crystal; symmetry; case; method; remark; result
Au3Pd (100) surface; No. 139; film thickness 8.1 Å; r2SCAN meta-GGA; -; density of states within about 0.2 eV of the Fermi energy 0.314 states/eV per atom
MoReS2Te2; Cm; sheet, 1 layer; PET-OMAD-S (machine-learned potential); doubtful: it includes the strain energy of another functional's geometry; E_form -0.34 eV atom⁻¹
Al2GaP2As (010) surface; No. 44; film thickness 5.9 Å; DFT (PBEsol); -; E_surf 0.95 J/m²
Al2RhRu; No. 6; neutral vacant Rh site (VRh) (site 1 of 3), 24-atom supercell, referenced to the pure elements; DFT (PBEsol); doubtful: it includes the strain energy of another functional's geometry; defect formation energy 2.78 eV
Hf2SSeTe2; No. 6; free-standing 2D crystal, 2-layer; rev-vdW-DF2; -; computed band gap E_g 0.00 eV
Pt4S2Se3Te3; No. 156; Cl atom occupying a S lattice site (ClS) (site 1 of 2), x_Cl = 16.7%; DFT-LDA; -; density of states within about 0.4 eV of the Fermi energy 0.362 states/eV per atom
Sc2Nb2AuAg; Cm; (010) surface, 9.1 Å film; r2SCAN meta-GGA; -; computed band gap E_g 0.00 eV
Pt4GeSi (100) surface; No. 12; film thickness 6.6 Å; DFT (PBEsol); -; vacuum work function 5.06 eV